{"formula": "YAuSi", "sg": "Pnma", "case": "(001) surface, 15.4 Å film", "xc": "optB88-vdW", "work function [eV]": 3.4}
{"formula": "Cs2La2Bi2Se", "sg": "I4/mmm, #139", "xc": "DFT (PBEsol)", "remark": "doubtful: it relaxed to a cell whose proportions differ from the given one's by over 8%", "density of states within about 0.4 eV of the Fermi level [states/eV per atom]": 0.436}
{"formula": "DyAgPb", "sg": "P63mc, #186", "xc": "DFT (PBEsol)", "magnetic moment [μB/atom]": 1.6}
{"formula": "RbBiF6", "sg": "R-3", "case": "neutral F vacancy, 24-atom cell, from the pure elements", "xc": "HSE06 hybrid DFT", "formation energy [eV]": 2.4}